tetragonal rutile stannic oxide, Rh$_\text{Sn}$, most favourable atomic arrangement for each defect charge by HSE (remark: the supercell may bias an open shell's anisotropy; not checked against measurements) -> variation in defect formation energy with Fermi level at the top of the valence band, charge state +1, isotropic volume change of -1.5% -117 meV, variation in defect formation energy with Fermi level at the top of the valence band, charge state +1, isotropic volume change of +1.5% 109 meV, ΔE$_{form}$ (-2% biaxial strain, (001) plane, q = +1, E$_F$ at VBM) -236 meV, ΔE$_{form}$ (+2% biaxial strain, (001) plane, q = +1, E$_F$ at VBM) 171 meV, formation energy relative to the unstrained crystal at -1% strain under [100] uniaxial stress, charge +1, Fermi energy at the valence band edge -24 meV, formation energy relative to the unstrained crystal at +1% strain under [100] uniaxial stress, charge +1, Fermi energy at the valence band edge 19 meV
corundum (aluminum oxide), La$_\text{Al}$, most favourable atomic arrangement for each defect charge by HSE (remark: the supercell may bias an open shell's anisotropy; not checked against measurements) -> variation in defect formation energy with Fermi level at the top of the valence band, charge state +2, isotropic volume change of -1.5% 487 meV, variation in defect formation energy with Fermi level at the top of the valence band, charge state +2, isotropic volume change of +1.5% -481 meV, ΔE$_{form}$ (-2% biaxial strain, (001) plane, q = +2, E$_F$ at VBM) 1240 meV, ΔE$_{form}$ (+2% biaxial strain, (001) plane, q = +2, E$_F$ at VBM) -790 meV, strain-induced shift in formation energy for the lowest-energy defect orientation, uniaxial stress along [100], -1% strain, q = +2, E$_F$ = E$_{VBM}$ 180 meV, strain-induced shift in formation energy for the lowest-energy defect orientation, uniaxial stress along [100], +1% strain, q = +2, E$_F$ = E$_{VBM}$ -160 meV
gallium(III) nitride (GaN), (Ca$_\text{Ga}$ + Ca$_\text{Ga}$) complex, most favourable atomic arrangement for each defect charge by HSE (remark: not checked against measurements) -> variation in defect formation energy with Fermi level at the top of the valence band, charge state -1, isotropic volume change of -1.5% 420 meV, variation in defect formation energy with Fermi level at the top of the valence band, charge state -1, isotropic volume change of +1.5% -414 meV, ΔE$_{form}$ (-2% biaxial strain, (001) plane, q = -1, E$_F$ at VBM) 942 meV, ΔE$_{form}$ (+2% biaxial strain, (001) plane, q = -1, E$_F$ at VBM) -1173 meV, strain-induced shift in formation energy for the lowest-energy defect orientation, uniaxial stress along [100], -1% strain, q = -1, E$_F$ = E$_{VBM}$ 122 meV, strain-induced shift in formation energy for the lowest-energy defect orientation, uniaxial stress along [100], +1% strain, q = -1, E$_F$ = E$_{VBM}$ -216 meV
α-quartz SiO2 [P3221], C on Si's site next to Ga on Si's site, in its lowest form at each charge by HSE (remark: the supercell may bias an open shell's anisotropy; not checked against measurements) -> formation energy relative to the unstrained crystal at -1.5% hydrostatic volume strain, defect charge 0 -1 meV, formation energy relative to the unstrained crystal at +1.5% hydrostatic volume strain, defect charge 0 5 meV, strain-induced shift in formation energy under -2% in-plane biaxial strain on (001), charge state q = 0 -22 meV, strain-induced shift in formation energy under +2% in-plane biaxial strain on (001), charge state q = 0 27 meV, ΔE$_{form}$ (-1% strain, uniaxial stress ∥ [100], q = 0, most stable orientation) -76 meV, ΔE$_{form}$ (+1% strain, uniaxial stress ∥ [100], q = 0, most stable orientation) -40 meV
monoclinic hafnia [P2$_1$/c, no. 14], (Ta$_\text{Hf}$ + In$_\text{Hf}$) complex, most favourable atomic arrangement for each defect charge by HSE (remark: the supercell may bias an open shell's anisotropy; not checked against measurements) -> variation in defect formation energy with Fermi level at the top of the valence band, charge state -1, isotropic volume change of -1.5% 49 meV, variation in defect formation energy with Fermi level at the top of the valence band, charge state -1, isotropic volume change of +1.5% -30 meV, ΔE$_{form}$ (-2% biaxial strain, (001) plane, q = -1, E$_F$ at VBM) 59 meV, ΔE$_{form}$ (+2% biaxial strain, (001) plane, q = -1, E$_F$ at VBM) -56 meV, formation energy relative to the unstrained crystal at -1% strain under [100] uniaxial stress, charge -1, Fermi energy at the valence band edge 47 meV, formation energy relative to the unstrained crystal at +1% strain under [100] uniaxial stress, charge -1, Fermi energy at the valence band edge -48 meV
silicon (Si), (Li$_\text{i}$ + Pt$_\text{Si}$) complex, most favourable atomic arrangement for each defect charge by HSE (remark: the spin is unsure) -> variation in defect formation energy with Fermi level at the top of the valence band, charge state +1, isotropic volume change of -1.5% 33 meV, variation in defect formation energy with Fermi level at the top of the valence band, charge state +1, isotropic volume change of +1.5% -33 meV, formation energy shift for q = +1 at E$_F$ = E$_V$ under -2% in-plane biaxial strain on (001), energetically preferred orientation -114 meV, formation energy shift for q = +1 at E$_F$ = E$_V$ under +2% in-plane biaxial strain on (001), energetically preferred orientation -46 meV, strain-induced shift in formation energy for the lowest-energy defect orientation, uniaxial stress along [110], -1% strain, q = +1, E$_F$ = E$_{VBM}$ 38 meV, strain-induced shift in formation energy for the lowest-energy defect orientation, uniaxial stress along [110], +1% strain, q = +1, E$_F$ = E$_{VBM}$ -90 meV
monoclinic gallium(III) oxide, (H$_\text{i}$ + Zn$_\text{Ga}$) complex, most favourable atomic arrangement for each defect charge by HSE (remark: the supercell may bias an open shell's anisotropy; not checked against measurements) -> variation in defect formation energy with Fermi level at the top of the valence band, charge state +1, isotropic volume change of -1.5% 113 meV, variation in defect formation energy with Fermi level at the top of the valence band, charge state +1, isotropic volume change of +1.5% -114 meV, ΔE$_{form}$ (-2% biaxial strain, (001) plane, q = +1, E$_F$ at VBM) 192 meV, ΔE$_{form}$ (+2% biaxial strain, (001) plane, q = +1, E$_F$ at VBM) -167 meV, formation energy relative to the unstrained crystal at -1% strain under [100] uniaxial stress, charge +1, Fermi energy at the valence band edge 58 meV, formation energy relative to the unstrained crystal at +1% strain under [100] uniaxial stress, charge +1, Fermi energy at the valence band edge -59 meV
gallium(III) arsenide (GaAs), (B$_\text{Ga}$ + As$_\text{Ga}$) complex, most favourable atomic arrangement for each defect charge by HSE -> formation energy relative to the unstrained crystal at -1.5% hydrostatic volume strain, defect charge 0 -96 meV, formation energy relative to the unstrained crystal at +1.5% hydrostatic volume strain, defect charge 0 88 meV, change in defect formation energy at -2% biaxial strain in the (001) plane, most favorable orientation, charge state 0 -238 meV, change in defect formation energy at +2% biaxial strain in the (001) plane, most favorable orientation, charge state 0 15 meV, ΔE$_{form}$ (-1% strain, uniaxial stress ∥ [110], q = 0, most stable orientation) -79 meV, ΔE$_{form}$ (+1% strain, uniaxial stress ∥ [110], q = 0, most stable orientation) -69 meV
monoclinic zirconium dioxide [P2$_1$/c, no. 14], (Ga$_\text{Zr}$ + C$_\text{O}$) complex, most favourable atomic arrangement for each defect charge by HSE (remark: not checked against measurements) -> variation in defect formation energy with Fermi level at the top of the valence band, charge state +1, isotropic volume change of -1.5% 9 meV, variation in defect formation energy with Fermi level at the top of the valence band, charge state +1, isotropic volume change of +1.5% -36 meV, ΔE$_{form}$ (-2% biaxial strain, (001) plane, q = +1, E$_F$ at VBM) 264 meV, ΔE$_{form}$ (+2% biaxial strain, (001) plane, q = +1, E$_F$ at VBM) -338 meV, formation energy relative to the unstrained crystal at -1% strain under [100] uniaxial stress, charge +1, Fermi energy at the valence band edge 97 meV, formation energy relative to the unstrained crystal at +1% strain under [100] uniaxial stress, charge +1, Fermi energy at the valence band edge -107 meV
rhombohedral LaAlO3 [R-3c], N on O's site next to N on O's site, in its lowest form at each charge by HSE (remark: rough, as the host's stress is far from linear; the supercell may bias an open shell's anisotropy; not checked against measurements) -> variation in defect formation energy with Fermi level at the top of the valence band, charge state +3, isotropic volume change of -1.5% 278 meV, variation in defect formation energy with Fermi level at the top of the valence band, charge state +3, isotropic volume change of +1.5% -283 meV, ΔE$_{form}$ (+2% biaxial strain, (001) plane, q = +3, E$_F$ at VBM) -397 meV, strain-induced shift in formation energy for the lowest-energy defect orientation, uniaxial stress along [100], -1% strain, q = +3, E$_F$ = E$_{VBM}$ 291 meV, strain-induced shift in formation energy for the lowest-energy defect orientation, uniaxial stress along [100], +1% strain, q = +3, E$_F$ = E$_{VBM}$ 18 meV
4H-silicon carbide, vanadium replacing Si adjacent to Cl replacing C, most favourable atomic arrangement for each defect charge by HSE (remark: not checked against measurements) -> variation in defect formation energy with Fermi level at the top of the valence band, charge state +2, isotropic volume change of -1.5% 297 meV, variation in defect formation energy with Fermi level at the top of the valence band, charge state +2, isotropic volume change of +1.5% -293 meV, ΔE$_{form}$ (-2% biaxial strain, (001) plane, q = +2, E$_F$ at VBM) 1100 meV, ΔE$_{form}$ (+2% biaxial strain, (001) plane, q = +2, E$_F$ at VBM) -759 meV, strain-induced shift in formation energy for the lowest-energy defect orientation, uniaxial stress along [100], -1% strain, q = +2, E$_F$ = E$_{VBM}$ 316 meV, strain-induced shift in formation energy for the lowest-energy defect orientation, uniaxial stress along [100], +1% strain, q = +2, E$_F$ = E$_{VBM}$ -120 meV